First-principles data

Task: estimate the GGA-PBEsol result for the (001) surface of Cd2P3I (C2/c) (11.1 Å film).
Answer: electron affinity 4.9 eV

Q: What does r²SCAN give for the (11-20) In2GaAl2As5 surface (R3m, no. 160) (film thickness 6.2 Å)?
A: The electron affinity is 4.7 eV.